Calculated properties

inverse spinel MgGa2O4 in #74 was studied in DFT (PBEsol) (remark: doubtful: the differences between the cells may be largely numerical noise or rounding), where its mean electron mass equals 0.26 electron masses.